Computed values

harmonic transition-state theory on RPBE//rev-vdW-DF2 gives the reaction MoOI2* → MoI2* + O* on Mo(111) a log10 of the reverse rate coefficient in s⁻¹ per surface site at 300 °C, for unit coverages of the reacting species of 8.7. harmonic transition-state theory on RPBE//rev-vdW-DF2 predicts that the reaction H2* → 2 H* on Ru(0001) precovered with 2.5 chd per nm² (1.59 nm² cell, chd: 1,3-cyclohexadiene) has a log10 of the reverse rate coefficient in s⁻¹ per surface site at 300 °C, for unit coverages of the reacting species of 7.8 and a log10 of the reactive sticking probability at 300 °C, assuming no blocking by the layer of -2.0.